Relaxed structures from a DFT study of the gas-phase abstraction Ir(Me-amd)(CO)2 + H → Ir(CH3NC(CH2)NCH3)(CO)2 + H2; Me-amd: N,N'-dimethylacetamidinate

They can include metastable forms and fragments. Learned potentials proposed many of the starting structures.

The reactants' complex (6 C, 10 H, 1 Ir, 2 N and 2 O atoms, doublet), relaxed in ωB97X-D3(BJ):
21
pbc="F F F"
Ir -1.081 1.247 -0.216
C 1.91 1.156 1.107
H 2.492 0.475 1.749
H 1.717 2.071 1.687
H 2.535 1.433 0.239
N 0.655 0.572 0.706
C 0.456 -0.698 0.369
C 1.453 -1.809 0.495
H 0.951 -2.766 0.692
H 2.022 -1.909 -0.444
H 2.165 -1.612 1.307
N -0.761 -0.806 -0.153
C -1.28 -1.959 -0.845
H -2.379 -1.931 -0.827
H -0.964 -2.9 -0.363
H -0.959 -1.988 -1.902
C -2.811 1.356 -0.952
O -3.845 1.372 -1.447
C -1.023 3.097 0.13
O -0.917 4.222 0.324
H -0.336 1.377 -1.655
